At the LDA level, vacancy-compensated Ca-doped Pca2₁ HfO2, Ca on 6.25% of cation sites and vacancies on 3.12% of O sites ((111) film at +2% biaxial strain, one quasi-random Hf30Ca2O62 cell, uniform polarization reversal with oxygen crossing the cation planes, through Pbcm) (remark: not checked against measurements) shows an energy barrier for polarization reversal of 159.4 meV per formula unit, an E_reversed − E_initial (dopants fixed in place) of -1.1 meV per formula unit and a Ps = ΔP/2 along the c axis of 67.3 μC cm⁻².
According to rev-vdW-DF2, the band of the bend of CH bonded to two C and two Mo (mixed with the C-C stretch of CH bonded to two C and two Mo; the 6th highest in wavenumber of 7 such; 4 modes per cell) at the reacting site before the step C5H5* → C5H4* + H* (earlier: Cp is adsorbed alone) on bare Mo(110) (1.1 nm² cell) (remark: such values missed their lab check in r2SCAN+rVV10) has a harmonic vibrational frequency (intensity-weighted average) of 873 cm-1.
At the PBEsol on HSE06 geometries level, a pair made of a Cu interstitial and Si on the Hf site in monoclinic hafnium dioxide [P21/c] (charge +2, spin 1/2, about C1 symmetry, nucleus: Si with 5 O at 1.65 to 1.84 Å and 1 Cu at 2.52 Å, part of the defect, 2.52 Å from the atom with the most spin) shows a spin density integrated over the atom's Voronoi cell of -0.004 electrons.
According to binary-encounter-Bethe (BEB) theory on G0W0 levels//ωB97X-D3(BJ), gaseous BiF5 (name: bismuth pentafluoride) (remark: not checked against measurements) has a total electron impact ionisation cross-section at 500 eV of 5.56 Å² and a total electron impact ionisation cross-section at 1000 eV of 3.54 Å².
According to DD-r²SCAN, Zr on the Sc site in cubic scandium(III) oxide [Ia-3] (on the Sc site with 6 O neighbours at a mean 2.12 Å, net spin 1 μB at charge 0 and 0 μB at charge -1) (remark: one charge is never the lowest (negative U); such values missed their lab check) has a ΔE_rel at q = 0, initial geometry q = -1 of 1.08 eV, a Huang–Rhys factor for lattice relaxation after the charge-state change -1 → 0, evaluated in charge state 0 of 23, an effective vibrational quantum ħΩ at charge 0 along the generalized coordinate Q between charge states 0 and -1 of 41 meV, a ΔE_rel at q = -1, initial geometry q = 0 of 0.97 eV, a Huang–Rhys factor for lattice relaxation after the charge-state change 0 → -1, evaluated in charge state -1 of 20 and an effective vibrational quantum ħΩ at charge -1 along the generalized coordinate Q between charge states 0 and -1 of 40 meV.
According to r²SCAN ΔSCF, an added N atom (bonded to 3 W at 2.00 to 2.16 Å and 1 Hf at 2.10 Å; 1.3 Å outside the electrode's outer plane) at N on O's site (1.3 Å outside the electrode's outer plane) in a stack of sandwich of non-crystalline HfO2 between tungsten (110) slabs enriched in oxygen by 6.2 atoms per nm² (remark: atoms' shifts narrowly missed their lab check; one small model of the interface; the stack has a lower, rebuilt form; the oxide's binding energies are probably too high) has a N 1s CEBE (zero at EF, scale calibrated to one measured line) of 396.81 eV.
According to r2SCAN, the recoil ejection of GaF from the surface of rearranged form of fluorinated β-Ga2O3(010), with terminal F and bridging F (kick along the outward normal to the group GaF as a whole with ligands that it shared with its neighbours, which has 2 Ga-O, 3 Ga-F and 1 F-Ga bonds to the surface and whose Ga lies 1.57 Å below the highest atom, 1.37 nm² cell at 0 K) has a mean d_Ga-O to the surface prior to the kick of 2.00 Å, a mean d_Ga-F to the surface prior to the kick of 1.90 Å, a length of the F-Ga bond anchoring it to the surface prior to recoil of 1.92 Å, a d(Ga-F) within the group, prior to the kick of 1.87 Å, a net charge of the group from Bader analysis before the impulse of 1.39 e and a Bader charge on the kicked Ga atom before the kick of 2.10 e.
At the harmonic transition-state theory on r²SCAN+rVV10//rev-vdW-DF2 level, CH3CH(CH3)NCH* → CH3C(CH3)NCH* + H* on the Ni/Si-terminated NiSi(010) surface (lattice parameters b < a < c) (remark: the same calculation in rev-vdW-DF2 missed its lab check on barriers) shows a lg(k_fwd/s⁻¹) at 200 °C of 9.1, a lg(k_fwd/s⁻¹) at 300 °C of 9.6, a lg(k_fwd/s⁻¹) at 400 °C of 10.0 and a log10 of the reverse rate constant in s⁻¹ at 300 °C, per site at unit coverages of 8.6.
At the r2SCAN level, an O atom (bonded to 2 In and 1 Ga; 2.85 Å from the defect) at an O vacancy with one H 3.4 Å away (charge -1; as H on metal; the missing O was bonded to 1 Ga and 3 Zn; the metals nearest to the vacant site are Zn at 1.5 Å, Ga at 1.6 Å, Zn at 2.8 Å, Zn at 3.3 Å and Zn at 3.4 Å) in a-In–Ga–Zn–O with cation ratio In:Ga:Zn = 1:1:2 (remark: such values missed their lab check; a learned potential made the glass; metals trap two of the electrons, and in HSE06 such forms are almost never as stable as charge +1) shows a ¹⁷O NMR quadrupolar coupling parameter C_Q of 4.90 MHz and a ηQ of 0.15.
According to HSE06, W at a substitutional site in Ge (germanium) (net spin 2 μB at charge 0 and 1 μB at charge -1) (remark: the spin is unsure) has an offset ΔQ of the potential energy curve minima for charge states 0 and -1 of 1.14 amu^½ Å and a largest shift in atomic position between the relaxed 0 and -1 charge states of 0.05 Å.
According to RPBE//r²SCAN+rVV10, the reaction O-H* + Si2Cl6 → O-Si(SiCl3)Cl2* + HCl (first ligand exchange; SiCl3 = trichlorosilyl) on hydroxylated (0001) surface of α-Al2O3 with a bridging OH density of 15.3 nm⁻² (1.37 nm² cell) (remark: r2SCAN+rVV10 missed its lab check on barriers) has a transition-state energy relative to the separated reactants of 1.49 eV.
At the r2SCAN level, an O atom (bonded to 3 In and 1 Zn at 2.04 to 2.19 Å) in a-In–Ga–Zn–O with cation ratio In:Ga:Zn = 4:1:1 (defect-free, quenched sample 7) (remark: such values missed their lab check; a learned potential made the glass) shows a ¹⁷O NMR quadrupolar coupling parameter C_Q of -2.10 MHz and a ηQ of 0.45.
At the r2SCAN level, the recoil ejection of H2S from the surface of zinc-blende ZnS(110), with one H2S for each top Zn, a third of them split into SH and H (kick along the outward normal to the group H2S as a whole, which has 1 S-Zn bond to the surface and whose S lies 0.76 Å below the highest atom, 1.22 nm² cell at 0 K) (remark: on a coarse k-mesh that may miss the band edges) shows a calculated bandgap (Eg) of the slab model before recoil momentum is imparted of 3.72 eV.
At the B2GP-PLYP-D3(BJ)//ωB97X-D3(BJ) level, the gas-phase dissociative electron attachment e⁻ + YEt2(NH2) → YEt(NH2)⁻ + C2H5 (remark: not checked against measurements) shows a thermodynamic threshold energy at 0 K of 1.85 eV.
At the ωB97M-V/SMD//B3LYP-D4 level, F⁻-induced Ge–Si bond scission in the SiGe model cluster GeH2(SiH3)-SiH3 in water (6 further explicit waters, etchant at 1 mol/L, direct path with no adduct) (remark: this method missed its lab check; the change with temperature is unreliable; rough, as its top isn't a saddle; ωB97M-V's barriers for Ge and SiGe are far above those from measured etch rates) shows a Δ‡G at 80 °C (greatest increase from the reactants or any preceding local minimum) of 169.3 kJ/mol and a base-10 logarithm of the per-bond Eyring rate in s⁻¹ at 80 °C and an etchant concentration of 1 mol L⁻¹ of -12.2.
According to LAK on r²SCAN geometries, an O atom (bonded to 2 Ga and 1 Zn; 3.43 Å from the defect) at interstitial H (charge +1; as a hydroxyl; nearest metals Ga at 2.3 Å, Ga at 2.8 Å, Ga at 2.9 Å, Zn at 2.9 Å and Ga at 3.1 Å) in gallium zinc oxide (amorphous, 5 Ga per 1 Zn) (remark: such values missed their lab check; a learned potential made the glass) has a ¹⁷O NMR quadrupolar coupling parameter C_Q of 4.69 MHz.
According to r2SCAN, an O atom (bonded to 1 In and 2 Ga; 2.73 Å from the defect) at an O vacancy with one H 4.4 Å away (charge +1; as H on metal; the missing O was bonded to 1 In and 2 Ga; the metals nearest to the vacant site are Ga at 2.1 Å, Ga at 2.5 Å, In at 2.7 Å, In at 3.1 Å and Ga at 3.2 Å) in indium gallium oxide (amorphous, 2 In per 1 Ga) (remark: not checked against measurements; a learned potential made the glass; without the cell's charged background, about 0.2 eV higher per unit of positive charge; with the core hole its sign may differ) has an O 1s XPS binding energy shift (initial-state approximation) referenced to the mean of all O sites in the defect-free film of 0.32 eV and an initial-state oxygen 1s core-electron binding energy minus that of the same atom without the defect of 0.25 eV.
At the transition-state theory on HSE06-D3(BJ)//r²SCAN+rVV10 with a ωB97M-V cluster correction level, the reaction BH2* → BH* + H* (decomposition of an adsorbed fragment; the group's H moves to a surface C atom that is two bonds from its site) at two neighbouring top atoms (C-BH2 and bare C) on otherwise H-covered diamond(111) (0.88 nm² cell) (remark: r2SCAN+rVV10 missed its lab check on barriers) shows a log₁₀(k/s⁻¹) for barrier crossing at 700 °C of 6.9, a log₁₀(k/s⁻¹) for barrier crossing at 900 °C of 7.9 and a log₁₀(k/s⁻¹) for barrier crossing at 1100 °C of 8.6.
At the DD-r²SCAN + one-dimensional multiphonon theory with HSE06 coupling level, Mg on the Ti site in anatase titania [I41/amd] (net spin 2 μB at charge +2 and 1 μB at charge +1) (remark: the same atoms are lower as another defect; from an extrapolated curve; other routes probably dominate; such values missed their lab check badly, and real capture can be far faster) shows an electron-capture cross section of the +2 charge state at 300 K, direct multiphonon process of 3.3e-22 cm².
According to r²SCAN-D4/SMD//B3LYP-D4 with no outer waters, the aqueous conversion of [Ge(HPO4)(H2PO4)(OH)3(H2O)]²⁻ (octahedral, singlet, ligand bound by 2 phosphoryl O, protonated at phosphoryl O ×3) to [Ge(HPO4)(H2PO4)(OH)3]²⁻ (trigonal bipyramidal, singlet, ligand bound by 2 phosphoryl O, protonated at phosphoryl O ×3) (balanced by liquid water; ligand, in any protonation state: phosphate) (remark: not checked against measurements) has a change in standard Gibbs free energy at 25 °C of -3.7 kJ/mol.
At the HSE06 level, a pair made of a H interstitial and P on the C site in 4H-carborundum [P63mc] (on the quasi-cubic site of C, net spin 1 μB at charge +1 and 0 μB at charge 0, in a metastable form at charge +1) (remark: one charge is never the lowest (negative U); such barriers missed their lab check, and real ones can be far lower) shows an Eb,n (classical, CC diagram, q = +1 before capture) of 1.23 eV, a Marcus barrier for conduction-band electron capture by the +1 charge state of 1.85 eV, a classical activation energy for hole capture at charge 0, from the CC diagram of 0.00 eV and a hole capture barrier from Marcus theory (initial charge state 0) of 0.01 eV.
At the PBEsol level, the band of the symmetric C-H stretch of CH2 bonded to two C (2 modes per cell) at the reacting site after the step Ru(EtCp)2 → C14H17Ru* + H* (Ru(EtCp)2 dissociates at a C-H bond of an ethyl's CH3) on bare Ir(111) (1.0 nm² cell) (remark: not checked against measurements; the product may have lower forms) shows a surface-normal component of the infrared intensity per cell of 2.2 km/mol.
At the r2SCAN level, a vacancy of Al next to a vacancy of N in wurtzite AlN [P63mc] (net spin 0 μB at charge 0 and 1 μB at charge -1) (remark: a lower electronic state was found; other motions may carry the capture; the carrier moves to other atoms on the way, and a lower barrier may exist; such barriers missed their lab check, and real ones can be far lower) shows a hole capture barrier from Marcus theory (initial charge state -1) of 0.06 eV.
According to rev-vdW-DF2, adsorbed cyclo-C(CH3)(SiH2)CHCHCHCH on the Si-terminated (210) surface of HfSi (indexed with b < c < a) has an intramolecular C–Si bond length of the adsorbed species of 1.96 Å and a d_max(Si-H) within the adsorbate of 1.62 Å.
According to binary-encounter-Bethe (BEB) theory on G0W0 levels//ωB97X-D3(BJ), gaseous LaMe (name: methyllanthanum) (remark: not checked against measurements) has a rate coefficient for ionization by electron impact (Maxwell–Boltzmann distribution, k_BT_e = 2 eV) of 6e-15 m³/s, a rate coefficient for ionization by electron impact (Maxwell–Boltzmann distribution, k_BT_e = 3 eV) of 2e-14 m³/s, a rate coefficient for ionization by electron impact (Maxwell–Boltzmann distribution, k_BT_e = 5 eV) of 5.9e-14 m³/s and a rate coefficient for ionization by electron impact (Maxwell–Boltzmann distribution, k_BT_e = 10 eV) of 1.6e-13 m³/s.
At the PBEsol ΔSCF on r²SCAN+rVV10 geometries level, an N atom (in C2H8NSi; bonded to 2 C and Si, and to Si of the surface) of reacted SiH3(NMe2) (split into C2H8NSi (on N and Si) and H (on Si)) on bare β-Si3N4(0001) (coverage 0.67 per nm²) (remark: not checked against measurements; the surface is metastable, as it has a lower form; other products may be lower) shows a core-level N 1s binding-energy shift (relative to N bonded to 2 C and Si in gaseous SiH3(NMe2)) of 1.79 eV.
According to ωB97X-D3(BJ), the product complex of the gas-phase ligand exchange Pt(acac)2 + AlI3 → Pt(acac)I + Al(acac)I2 (singlet; acac: acetylacetonate) has a r(Pt–O) of the scissile bond of 3.31 Å, a Mayer bond order (MBO) of the Pt–O bond cleaved during the reaction of 0.00, a r(Al–I) of the scissile bond of 4.40 Å, a Mayer bond order (MBO) of the Al–I bond cleaved during the reaction of 0.00, a Pt–I distance (bond formed in the reaction) of 2.55 Å and a platinum-iodine bond order from Mayer analysis for the bond that the reaction forms of 0.89.
According to r2SCAN, In-substituted wurtzite Zn0.67Mg0.33O (cation-site fraction 4.17%) with compensating cation vacancies (cation-site fraction 2.08%) (stress-free, one quasi-random Zn29Mg16In2O48 cell, uniform polarization reversal through the layered hexagonal structure) (remark: not checked against measurements) has an energy barrier for polarization reversal of 35.9 meV per formula unit, an E_reversed − E_initial (dopants fixed in place) of -0.1 meV per formula unit and a Ps = ΔP/2 along the c axis of 75.5 μC cm⁻².
At the harmonic transition-state theory on optB88-vdW//rev-vdW-DF2 level, the reaction Al(CH3)3I* + Cu* → Al(CH3)2I* + Cu(CH3)* on Al/Cu-terminated η2-CuAl(001) (axes b < c < a) (remark: the same calculation in rev-vdW-DF2 missed its lab check on barriers; the barrier may be too low, as DFT didn't follow the whole path) shows a log10 of the forward reaction rate per site in s⁻¹ at unit coverages and 200 °C of 8.3, a log10 of the forward reaction rate per site in s⁻¹ at unit coverages and 300 °C of 9.2, a log10 of the forward reaction rate per site in s⁻¹ at unit coverages and 400 °C of 9.8 and a log10 of the reverse rate constant in s⁻¹ at 300 °C, per site at unit coverages of 2.9.
According to rev-vdW-DF2, the band of the Ge-H stretch of GeH bonded to three Si (one mode per cell) at the reacting site before the step Cl* + H* → HCl(g) (at two neighbouring top atoms (Ge-Cl and Ge-H)) on otherwise hydrogen-covered silicon (111) face (1.2 nm² cell) has a vibrational frequency in the harmonic approximation of 1989 cm-1.
According to TASK, Sb_Si at a Si dangling bond with two Si and one O back-bonds near the Si(001)/Al2O3 interface (0.6 Å into the Si from interface 2, the lower (001) face of Si against Al2O3) (remark: one site in one model; the same calculation in HSE06 missed its lab check) has a Fermi energy relative to the Si VBM at which charge states -1 and -2 are equally stable of 0.94 eV.
According to r2SCAN, an O atom (bonded to 2 In and 1 Ga; 3.24 Å from the defect) at an O vacancy (charge 0; the missing O was bonded to 2 In and 1 Ga; nearest metals In at 1.7 Å, Ga at 1.8 Å, In at 2.6 Å, Zn at 3.7 Å and Ga at 3.8 Å) in amorphous In-Ga-Zn oxide (In:Ga:Zn = 10:1:1) (remark: not checked against measurements; a learned potential made the glass; with the core hole its sign may differ) has an O 1s XPS binding energy shift (initial-state approximation) referenced to the mean of all O sites in the defect-free film of -0.05 eV and an initial-state oxygen 1s core-electron binding energy minus that of the same atom without the defect of -0.03 eV.